{"formula": "NbP", "sg": "I4_1md", "case": "freestanding 0.66-nm-thick (112)-oriented thin film, asymmetric slab of 6 atomic layers, ordered O adlayer of 3.4 atoms/nm² on the Nb-terminated top surface, T = 300 K, transport along [11-1]", "xc": "PBEsol on rescaled r2SCAN geometries", "remark": "not checked against measurements", "width-normalised ballistic conductance for a chemical potential shift of -0.2 eV [G₀/nm]": 2.02, "width-normalised ballistic conductance for a chemical potential shift of -0.1 eV [G₀/nm]": 1.99, "width-normalised ballistic conductance for a chemical potential shift of +0.1 eV [G₀/nm]": 2.31, "width-normalised ballistic conductance for a chemical potential shift of +0.2 eV [G₀/nm]": 2.51}
{"formula": "AuAl2", "sg": "Fm-3m", "case": "freestanding 1.04-nm-thick (111)-oriented thin film, 9-atomic-layer slab, both surfaces Al-terminated, unrelaxed spacing of 0.87 Å to the subsurface Au layer, T = 300 K, transport along [10-1]", "xc": "r2SCAN meta-GGA", "remark": "not checked against measurements", "ballistic conductance divided by width (Gb/W) [G₀/nm]": 9.24, "G_ballistic/A [×10¹⁵ S/m²]": 0.688, "ballistic conductance per area normalized to the bulk value": 0.966, "bulk-normalized conductivity (CRTA, same τ as bulk)": 0.653}